BiSbSeTe2 (space group P2/m), -0.75% uniaxial strain along [010]
functional: r2SCAN+D3(BJ)
lattice constant a: 7.384 Å
lattice constant b: 4.214 Å
lattice constant c: 10.56 Å
density: 6.923 g/cm³
mean distance to the nearest neighbour: 2.996 Å
shortest distance from Bi to its first shell of neighbours: 3.039 Å

Co4Mn3Mo (space group I4/mmm)
functional: PBEsol
remark: doubtful
calculated band gap: 0.00 eV

chalcopyrite CdP2Si
functional: PET-OMAD-S (machine-learned potential)
remark: without LO-TO splitting
highest zone-center phonon frequency: 472 cm-1

MgO4SnZn (space group Imma)
functional: MACE-MPA-0+D3(BJ) (machine-learned potential)
volume: 11.7 Å³/atom

Pb2Zn2S3Te (space group P3m1)
functional: PBEsol
formation energy: -0.42 eV/atom

Sr4Te3 (space group R-3m), pressure: 2 GPa
functional: PBEsol
volume: 37.1 Å³/atom

B3Ru2 (space group P6_3/mmc)
functional: r2SCAN
density of states within about 0.2 eV of the Fermi level: 0.177 states/eV per atom

AsGa4N3 (space group P3m1), uniaxially strained by +3% along [1-100], zero transverse strain
functional: PET-MAD-S 1.6 (machine-learned potential)
energy relative to the unstrained cell: 7.731 meV/atom
uniaxial stress, positive in tension: 5.918 GPa